Calculated properties

- CaCuPtSi2 (I-4m2), -1.2% biaxial strain in the (001) plane: DFT-PBEsol softest optical mode frequency at q = 0 (negative if unstable) 107.6 cm^-1
- hexagonal ZrNbAs₂ (P6̄m2): DFT-PBEsol elastic constant C33 216.4 GPa, elastic constant C44 128.5 GPa, Voigt-Reuss-Hill Poisson ratio ν_VRH 0.296, polycrystalline longitudinal sound velocity 5.636 km/s, polycrystalline transverse sound velocity 3.034 km/s, elastic-constant Debye temperature T_D 379.6 K
- PbZnSe2 (Cm): DFT-HSE06 theoretical energy gap 1.56 eV
- monoclinic NaInSTe (Cc): DFT-PBEsol effective mass of electrons 0.22 m0